DFT results

monoclinic Li5Cd2GaGe2O10 (space group P2_1) was studied in r2SCAN, where its formation enthalpy equals -1.98 eV per atom.

orthorhombic LuO(OH) (space group Pmn2_1) was studied in r2SCAN, where its density ρ equals 7.94 g/cc, its E_compound − E_competing phases equals 25 meV atom⁻¹ and its cohesive energy equals 5.90 eV per atom.

Within r²SCAN+rVV10, a neutral vacancy on the Se sublattice (VSe) in tetragonal Sr3PbSe4 (strontium lead selenide) (space group I4/mmm) is found to have a change in net magnetic moment per vacancy of 0.00 μB.

The (211) surface of Ga32As8P23N (space group I-42m) was studied in r2SCAN, where its surface energy equals 1.00 J/m^2.

Within r²SCAN+rVV10, SnGe9 (space group P21) is found to have a formation enthalpy of 0.02 eV per atom.

Within r²SCAN+rVV10, NaZr4Ga2N2 (space group P3m1) is found to have a cell volume per atom of 17.6 Å3/atom.

hexagonal Pd6Ge2Bi (space group P-62m) was studied in r2SCAN, where its H adsorption energy (r2SCAN) equals -0.36 eV.

Within r2SCAN, YSnGe (space group Cmcm) is found to have a density ρ of 6.50 g/cc, an E_compound − E_competing phases of -11 meV atom⁻¹, a cohesive energy of 4.43 eV per atom and an electronic DOS g(E_F) of 0.40 per eV per atom.

orthorhombic Cs2Mg3Te4 (cesium magnesium telluride) (space group Ibam) was studied in r²SCAN+rVV10, where its cell volume per atom equals 37.4 Å3/atom.

The (001) face of orthorhombic SrPtO3 (strontium platinum oxide) (space group Pbca) was studied in DD-RSH-CAM, as a correction to r²SCAN, where its E_vac − E_VBM (DD-RSH-CAM) equals 5.87 eV and its DD-RSH-CAM electron affinity equals 0.79 eV.

tetragonal Sc8ThN9 (scandium thorium nitride) (space group I4/mmm) was studied in PBEsol, where its surface energy γ of the lowest-energy face in its most stable termination equals 0.70 J/m^2 and its work function ϕ of the energetically favoured termination of the easiest-to-form crystal face equals 1.61 eV.

Within r2SCAN, orthorhombic CrMn7Si2B3 (space group Pmmn) is found to have a bulk elastic modulus of 163 GPa.

Within HSE06, rhombohedral HfSnO3 (hafnium tin oxide) (space group R-3) is found to have a calculated band gap E_g of 3.64 eV.

Within r2SCAN, the (10-11) face of rhombohedral LaY2B6 (lanthanum yttrium boride) (space group R-3m) is found to have a work function Φ of 2.44 eV.

trigonal PtTi2O6 (platinum titanium oxide) (space group P-31m) was studied in r2SCAN, where its magnetization M equals 0.00 μ_B/atom.

Within r²SCAN+rVV10, Tl3ScIn2Se6 (space group C2/m) is found to have a magnetization M of 0.00 μ_B/atom.

Within r2SCAN, RbK2VO4 (space group P213) is found to have a magnetization M of 0.00 μ_B/atom.

Within HSE06, Ga18Al17Ge2As35 (space group P1) is found to have a calculated smallest valence-to-conduction band separation at the same k-point of 1.86 eV and a calculated E_g^SOC of 1.76 eV.

Within r2SCAN, trigonal Tl4P2O7 (space group P-3) (without spin polarization) is found to have a calculated band gap E_g of 3.24 eV.

tetragonal CuInI4 (copper indium iodide) (space group I-4) was studied in HSE06, where its calculated band gap E_g equals 2.78 eV.

Within r2SCAN, the (41-50) surface of ScAl13As14 (space group R3) is found to have a r2SCAN molecular adsorption energy of H2 of -0.24 eV.

Pd3PtInAl (space group Pmn21) was studied in r²SCAN+rVV10, where its bulk elastic modulus equals 175 GPa.

Within r²SCAN+rVV10, orthorhombic Ba2TaAs3 (barium tantalum arsenide) (space group Pnma) (without spin polarization) is found to have a cell volume per atom of 31.4 Å3/atom.

orthorhombic RuSbS (space group Pbca) was studied in a fit to the RPA's screening (on r²SCAN's bands), where its reciprocal screening length equals 1.40 Å⁻¹.